DFT results

| Crystal | Symmetry | Functional | Result | experiment |
|---|---|---|---|---|
| Lu4Te3S3 | Pm | PET-MAD-S 1.6 (machine-learned potential) | shear modulus (Hill average) 15.25 GPa; Young's modulus (Hill average) 39.92 GPa; highest zone-centre vibration of the computed cell 292.4 cm⁻¹; Poisson's ratio (Hill average) 0.309; longitudinal speed of sound in a polycrystal 2.841 km/s; transverse speed of sound in a polycrystal 1.494 km/s | - |
| hexagonal titanium zinc nitride (Ti₃ZnN₂) | P6₃/mmc, #194 | PET-MAD-S 1.6 (machine-learned potential) | shear modulus (Hill average) 96.75 GPa; Young's modulus (Hill average) 241.8 GPa; elastic constant C11 325.5 GPa; elastic constant C12 96.96 GPa; elastic constant C13 105.0 GPa; elastic constant C33 210.5 GPa | - |
| KNaAsH | P3m1 | MACE-MPA-0 (machine-learned potential) | shear modulus (Hill average) 7.75 GPa; Young's modulus (Hill average) 20.50 GPa; elastic constant C11 39.87 GPa; elastic constant C12 21.47 GPa; elastic constant C13 8.30 GPa; elastic constant C33 26.55 GPa | - |
| trigonal Pd₉Al₂Sn intermetallic | P-3m1, #164 | PET-OMAD-S (machine-learned potential) | shear modulus (Hill average) 55.57 GPa; Young's modulus (Hill average) 150.6 GPa; highest zone-centre vibration of the computed cell 235.7 cm⁻¹; Poisson's ratio (Hill average) 0.355; longitudinal speed of sound in a polycrystal 4.817 km/s; transverse speed of sound in a polycrystal 2.286 km/s | - |
| monoclinic silver cadmium iodide (AgCdI₃) | C2/m, #12 | GGA-PBEsol | shear modulus (Hill average) 5.66 GPa; Young's modulus (Hill average) 15.06 GPa; highest zone-centre vibration of the computed cell 152.1 cm⁻¹; Poisson's ratio (Hill average) 0.331; longitudinal speed of sound in a polycrystal 1.968 km/s; transverse speed of sound in a polycrystal 0.989 km/s | - |
| RbAg2RhF6 | R-3 | SevenNet-l3i5 (machine-learned potential) | shear modulus (Hill average) 9.68 GPa; Young's modulus (Hill average) 26.65 GPa; elastic constant C11 57.53 GPa; elastic constant C12 40.67 GPa; elastic constant C13 25.02 GPa; elastic constant C33 41.26 GPa | - |
| Cs2ZnCl4 | I4/mmm | PET-OMat-S (machine-learned potential) | shear modulus (Hill average) 6.59 GPa; Young's modulus (Hill average) 17.10 GPa; elastic constant C11 23.84 GPa; elastic constant C12 6.39 GPa; elastic constant C13 9.93 GPa; elastic constant C33 28.05 GPa | - |
| NbZn2Al | P4/mmm | PET-OMAD-S (machine-learned potential) | shear modulus (Hill average) 81.88 GPa; Young's modulus (Hill average) 201.3 GPa; elastic constant C11 223.6 GPa; elastic constant C12 72.54 GPa; elastic constant C13 77.88 GPa; elastic constant C33 211.1 GPa | - |
| triclinic AlHg₂CuTeS₃ | P1, #1 | GGA-PBEsol | shear modulus (Hill average) 21.73 GPa; Young's modulus (Hill average) 58.54 GPa; Poisson's ratio (Hill average) 0.347; longitudinal speed of sound in a polycrystal 3.821 km/s; transverse speed of sound in a polycrystal 1.850 km/s | - |
| tetragonal Y₂PSb | P4/mmm, #123 | MACE-MPA-0 (machine-learned potential) | shear modulus (Hill average) 47.79 GPa; Young's modulus (Hill average) 116.7 GPa; elastic constant C11 127.5 GPa; elastic constant C12 57.00 GPa; elastic constant C13 21.56 GPa; elastic constant C33 170.7 GPa | - |
| orthorhombic titanium niobium molybdenum silicide (Ti₂NbMoSi₄) | Pmm2, #25 | PET-OMat-S (machine-learned potential) | shear modulus (Hill average) 52.02 GPa; Young's modulus (Hill average) 139.2 GPa; Poisson's ratio (Hill average) 0.338; longitudinal speed of sound in a polycrystal 6.290 km/s; transverse speed of sound in a polycrystal 3.111 km/s; elastic Debye temperature 418.5 K | - |
| Li2RbPS4 | I-42m | PET-OMat-S (machine-learned potential) | shear modulus (Hill average) 14.18 GPa; Young's modulus (Hill average) 36.37 GPa; elastic constant C11 50.43 GPa; elastic constant C12 27.99 GPa; elastic constant C13 16.69 GPa; elastic constant C33 35.24 GPa | - |
| K2ZnGeO4 | I-4 | SevenNet-l3i5 (machine-learned potential) | shear modulus (Hill average) 23.27 GPa; Young's modulus (Hill average) 61.48 GPa; elastic constant C11 122.0 GPa; elastic constant C12 36.71 GPa; elastic constant C13 48.47 GPa; elastic constant C33 52.35 GPa | - |
| monoclinic rubidium potassium indium bromide (Rb₂KInBr₄) | P2/m, #10 | GGA-PBEsol | shear modulus (Hill average) 7.04 GPa; Young's modulus (Hill average) 18.43 GPa; Poisson's ratio (Hill average) 0.308; longitudinal speed of sound in a polycrystal 2.666 km/s; transverse speed of sound in a polycrystal 1.403 km/s | - |
| orthorhombic cesium gold iodide (Cs₃Au₂I) | Immm, #71 | PET-OMat-S (machine-learned potential) | shear modulus (Hill average) 4.07 GPa; Young's modulus (Hill average) 10.24 GPa; Poisson's ratio (Hill average) 0.258; longitudinal speed of sound in a polycrystal 1.641 km/s; transverse speed of sound in a polycrystal 0.937 km/s; elastic Debye temperature 81.58 K | - |
| monoclinic copper zinc tin oxide (Cu₂ZnSnO₄) | C2/m, #12 | GGA-PBEsol | shear modulus (Hill average) 40.20 GPa; Young's modulus (Hill average) 109.5 GPa; Poisson's ratio (Hill average) 0.362; longitudinal speed of sound in a polycrystal 5.447 km/s; transverse speed of sound in a polycrystal 2.530 km/s | - |
| orthorhombic RhPdAg₄ intermetallic | Pmmm, #47 | SevenNet-0 (machine-learned potential) | shear modulus (Hill average) 18.74 GPa; Young's modulus (Hill average) 53.04 GPa; Poisson's ratio (Hill average) 0.415; longitudinal speed of sound in a polycrystal 3.516 km/s; transverse speed of sound in a polycrystal 1.337 km/s; elastic Debye temperature 175.9 K | - |
| tetragonal GeSiS₄ | I-4, #82 | GGA-PBEsol | shear modulus (Hill average) 16.70 GPa; Young's modulus (Hill average) 40.68 GPa; elastic constant C11 47.43 GPa; elastic constant C12 -2.37 GPa; elastic constant C13 24.44 GPa | - |
| Ba2SnS4 | Ama2 | MACE-MPA-0 (machine-learned potential) | shear modulus (Hill average) 12.20 GPa; Young's modulus (Hill average) 31.80 GPa; Poisson's ratio (Hill average) 0.303; longitudinal speed of sound in a polycrystal 3.313 km/s; transverse speed of sound in a polycrystal 1.762 km/s; elastic Debye temperature 185.7 K | - |
| trigonal tantalum niobium tungsten carbide (Ta₂NbWC₂) | P3m1, #156 | MACE-MPA-0 (machine-learned potential) | shear modulus (Hill average) 91.68 GPa; Young's modulus (Hill average) 244.8 GPa; elastic constant C11 411.2 GPa; elastic constant C12 155.0 GPa; elastic constant C13 162.2 GPa; elastic constant C33 445.6 GPa | - |
| trigonal Sc₃GeS₂ | P-3m1, #164 | PET-OMAD-S (machine-learned potential) | shear modulus (Hill average) 50.99 GPa; Young's modulus (Hill average) 129.7 GPa; elastic constant C11 151.5 GPa; elastic constant C12 52.77 GPa; elastic constant C13 73.00 GPa; elastic constant C33 153.6 GPa | - |
| trigonal SrSbPO₆ | P312, #149 | optPBE-vdW | shear modulus (Hill average) 57.32 GPa; Young's modulus (Hill average) 147.2 GPa; elastic constant C11 264.6 GPa; elastic constant C12 115.4 GPa; elastic constant C13 53.77 GPa | - |
| CsTlO2 | R-3m | DFT-LDA | shear modulus (Hill average) 30.79 GPa; Young's modulus (Hill average) 82.94 GPa; elastic constant C11 140.5 GPa; elastic constant C12 86.37 GPa; elastic constant C13 52.64 GPa | - |
| pyrite-type GeO₂ | - | r²SCAN | shear modulus (Hill average) 173.7 GPa; Young's modulus (Hill average) 432.4 GPa; elastic constant C11 512.0 GPa; elastic constant C12 166.9 GPa; elastic constant C44 174.5 GPa | GeO2 (amorphous, glass): Young's modulus = 43.3 GPa; GeO2 (amorphous, vitreous): shear modulus = 18.1 GPa (298 K) |